Calculated properties

bixbyite diindium trioxide (space group No. 206), complex formed by nitrogen at the oxygen position and aluminum at the indium position, charge 0, spin 1/2, on the In site with 6 O at a mean 2.18 Å, about C1 symmetry, nucleus: In with 5 O at 2.11 to 2.22 Å and 1 N at 2.47 Å, 2.47 Å from the atom with the most spin by r²SCAN on HSE06 geometries -> ¹¹⁵In nuclear quadrupole coupling constant -144 MHz, integrated spin magnetization in the atom's Voronoi volume 0.016 electrons